DFT results

| Compound | Case | Functional | Remark | Result |
|---|---|---|---|---|
| CH3CH2CH2 on (010)-oriented ScSi with a mixed Sc/Si terminating layer (crystal axes chosen so that c < a < b) | - | RPBE//rev-vdW-DF2 | the same calculation in rev-vdW-DF2 missed its lab check; the program warned about an electronic state | ΔE_form (ref. CH4(g) and H2(g)) 2.11 eV |
| Ru(0001) with adsorbed CH3CNHCH3 | - | rev-vdW-DF2 | this method missed its lab check | formation energy relative to CH4(g), NH3(g) and H2(g) 1.61 eV |
| one F atom replacing one O atom in amorphous In-Ga-Zn oxide (In:Ga:Zn atomic ratio 1:3:2) | at an O site originally bonded to Ga at 1.85 Å, In at 2.09 Å, In at 2.09 Å, Fermi level at the conduction band minimum, against ½F2 and ½O2 | HSE | a learned potential made the glass; not checked against measurements; one site in one model | formation energy of the defect in the +1 charge state -0.41 eV; formation energy of the defect in the -1 charge state 0.01 eV |
| interstitial carbon near the interfaces of SiO2 on the polar basal faces of 4H-SiC | 2.2 Å into the amorphous SiO2 from interface 2, the C face, (000-1), of 4H-SiC against SiO2, bonded to 2 O + 1 Si at charge +2, bonded to 1 O + 2 Si at charge -2, Fermi level at the VBM of 4H-SiC, against graphite | r²SCAN | one site in one model; includes a wider rearrangement of the stack; not checked against measurements | formation energy, charge state +1 4.07 eV; formation energy, charge state 0 4.44 eV |
| one N atom replacing one O atom in amorphous In-Ga-Zn oxide (In:Ga:Zn atomic ratio 1:4:1) | at an O site originally bonded to Ga at 1.82 Å, Zn at 1.96 Å, In at 2.08 Å, Fermi level at the conduction band minimum, against ½N2 and ½O2 | HISS | a learned potential made the glass; not checked against measurements, and a related check on crystals missed; one site in one model | formation energy of the defect in the +1 charge state 6.35 eV; formation energy of the defect in the -1 charge state 3.82 eV |
| CH2C(C)CH2 adsorbed on Mo(111) | - | r²SCAN+rVV10//rev-vdW-DF2 | the same calculation in rev-vdW-DF2 missed its lab check | ΔE_form (ref. CH4(g) and H2(g)) 3.21 eV |
| N2_i molecule in a-In-Ga-Zn-O at an In:Ga:Zn atomic ratio of 2:2:1 | at a site beside a void where it rests at charge 0 as an N2 molecule, with N bonded to no metal, and N bonded to no metal, Fermi level at the conduction band minimum, against N2 gas | HSE | a learned potential made the glass; not checked against measurements; without dispersion; one site in one model | formation energy of the defect in the 0 charge state 1.54 eV |
| Cl on O's site in amorphous InGaZnO4 | at an O site originally bonded to Ga at 1.83 Å, Zn at 1.93 Å, Zn at 1.96 Å, Fermi level at the conduction band minimum, against ½Cl2 and ½O2 | HISS | a learned potential made the glass; not checked against measurements; one site in one model | formation energy of the defect in the +1 charge state 1.37 eV |
| interstitial O in a non-crystalline In-Ga-Zn mixed oxide (In:Ga:Zn = 2:1:3 by moles of metal) | at a site where it rests at charge 0 as a peroxide ion, with O bonded to Zn at 2.14 Å, In at 2.27 Å, In at 2.34 Å, and O bonded to Zn at 2.06 Å, Zn at 2.07 Å, Ga at 2.23 Å, Fermi level at the conduction band minimum, against ½O2 | DD-PBE0 | a learned potential made the glass; not checked against measurements, and a related check on crystals missed; one site in one model; includes a lasting rearrangement of the glass | formation energy of the defect in the -2 charge state -0.99 eV |
| surface-bound Ta(CH3O) on aluminum-terminated Al3Ta(110) | - | r²SCAN+rVV10//rev-vdW-DF2 | the same calculation in rev-vdW-DF2 missed its lab check | formation energy ΔEf with respect to solid tantalum and gaseous CH4, H2O and H2 1.23 eV |
| surface-bound Ti(C2H5)Cl3 on aluminum-terminated Al3Ti(110) | - | optB88-vdW//rev-vdW-DF2 | the same calculation in rev-vdW-DF2 missed its lab check | formation energy ΔEf with respect to solid titanium and gaseous CH4, HCl and H2 -4.74 eV |
| HCOO adsorbed on Rh(111) precovered with 6.0 Cl per nm² | 1.01 nm² cell | r²SCAN+rVV10//rev-vdW-DF2 | the same calculation in rev-vdW-DF2 missed its lab check on clean surfaces; the slab's lower magnetic state isn't used | formation energy relative to H2O(g), CH4(g) and H2(g) 1.50 eV; adsorption energy difference from the bare surface (positive if weaker) 0.33 eV |